DFT results

## O3 adsorbed on Rh(111) precovered with 3.0 PF3 per nm², 1.01 nm² cell
rev-vdW-DF2 results
remark: this method missed its lab check on clean surfaces; an adsorbed state may be short-lived; only a state on top of the layer, and a chemisorbed one may have been missed; it may split as it lands
E_ads (negative if bound): -0.16 eV

## (CH3)2NNH2 on CO-precovered Ir(111) (7.8 CO/nm²), 1.03 nm² cell
optB88-vdW//rev-vdW-DF2 results
remark: the same calculation in rev-vdW-DF2 missed its lab check on clean surfaces; the layer rearranges into a higher form than its reference, and a lower one may exist
E_ads (negative if bound): -1.15 eV
change in adsorption energy relative to the clean surface (positive = weaker binding): 0.68 eV

## SiH3Cl adsorbed on the Si-terminated Mo3Si(110) surface pre-covered by 7.4 Br nm⁻², 1.35 nm² cell
RPBE//rev-vdW-DF2 results
remark: the same calculation in rev-vdW-DF2 missed its lab check on clean surfaces
E_ads (negative if bound): 0.13 eV

## Ti(N(CH3)2)2Cl2 adsorbed on Si-terminated C54-TiSi2(111) precovered with 5.1 I per nm², 1.36 nm² cell
rev-vdW-DF2 results
remark: this method missed its lab check on clean surfaces
E_ads (negative if bound): -0.62 eV

## SiH2(NEt2)2 adsorbed on bare β-Si3N4(0001), coverage 0.67 per nm², intact
HSE06-D3//r2SCAN+rVV10 results
remark: not checked against measurements; partly dissociated, with a bond stretched by over 18%; the surface is metastable, as it has a lower form; at best metastable, as a reacted form is lower in r2SCAN+rVV10
adsorption energy E_ads (negative = exothermic): -5.03 eV

## RuF5 on CO-precovered Ru(0001) (7.9 CO/nm²), 1.02 nm² cell
RPBE//rev-vdW-DF2 results
remark: the same calculation in rev-vdW-DF2 missed its lab check on clean surfaces
E_ads (negative if bound): -0.72 eV
change in adsorption energy relative to the clean surface (positive = weaker binding): 2.10 eV

## HfCp2Cl2 adsorbed on Hf/N-terminated HfN(100)
r2SCAN+rVV10//rev-vdW-DF2 results
remark: the same calculation in rev-vdW-DF2 missed its lab check
E_ads (negative if bound): -2.26 eV
formation energy ΔE_f with respect to solid hafnium and gaseous CH4, HCl and H2: 5.55 eV

## SiH2I2 adsorbed on Si-terminated MnP-type RhSi(011) (axes b < a < c) precovered with 4.4 CH2CHCH2 per nm², 1.58 nm² cell
rev-vdW-DF2 results
remark: this method missed its lab check on clean surfaces
E_ads (negative if bound): -0.48 eV

## AlH3(N(CH3)3) adsorbed on Mo(110) precovered with 2.3 acac per nm², 1.75 nm² cell, acac: acetylacetonate
optB88-vdW//rev-vdW-DF2 results
remark: the same calculation in rev-vdW-DF2 missed its lab check on clean surfaces; it may split as it lands; the layer has a lower arrangement that the search missed
E_ads (negative if bound): -2.69 eV

## SiH2Cl2 on nickel-terminated δ-Ni2Si(100) (axes b < a < c) with a pre-existing chlorine coverage of 5.7 atoms per nm², 1.05 nm² cell
RPBE//rev-vdW-DF2 results
remark: the same calculation in rev-vdW-DF2 missed its lab check on clean surfaces; the layer rearranges into a higher form than its reference, and a lower one may exist
E_ads (negative if bound): -0.08 eV

## trisilylamine adsorbed on aminated monoclinic HfO2(001), with 3.8 bridging NH2 and 3.8 bridging OH per nm², coverage 0.95 per nm², intact
rev-vdW-DF2//r2SCAN+rVV10 results
remark: not checked against measurements; the surface is metastable, as it has a lower form
adsorption energy E_ads (negative = exothermic): -0.44 eV

## Si3H8 on Co/Si-terminated CoSi(100) with 4.3 preadsorbed PF3 per nm², 1.17 nm² cell
optB88-vdW//rev-vdW-DF2 results
remark: the same calculation in rev-vdW-DF2 missed its lab check on clean surfaces
E_ads (negative if bound): -1.25 eV

## atom of fluorine bound to the aluminum-terminated (110) face of Al3Ta already covered with 8.6 carbon atoms per square nanometer, 1.4 nm² cell
optB88-vdW//rev-vdW-DF2 results
remark: the same calculation in rev-vdW-DF2 missed its lab check on clean surfaces; the surface itself rearranges; the layer rearranges into a lower form than its reference; an adsorbed state may be short-lived; the layer has a lower arrangement that the search missed; may include a further rebuilding of the surface
E_ads (negative if bound): -6.59 eV

## Hacac adsorbed on Al/Cu-terminated η2-CuAl(001) (axes b < c < a), Hacac: acetylacetone (enol)
optB88-vdW//rev-vdW-DF2 results
remark: the same calculation in rev-vdW-DF2 missed its lab check
E_ads (negative if bound): -2.61 eV
formation energy referenced to gas-phase CH4, H2O and H2: 2.62 eV

## SiH(NMe2)3 adsorbed on bare MgO(100), coverage 0.71 per nm², intact
ωB97M-V//r2SCAN+rVV10 results
remark: not checked against measurements
adsorption energy E_ads (negative = exothermic): -0.99 eV

## CO adsorbed on an IrSi(011) slab (axes b < a < c), Si-terminated and precovered with 15.3 Si per nm², 1.57 nm² cell
rev-vdW-DF2 results
remark: this method missed its lab check on clean surfaces; the surface itself rearranges; the layer is metastable
E_ads (negative if bound): -1.10 eV
change in adsorption energy relative to the clean surface (positive = weaker binding): 0.41 eV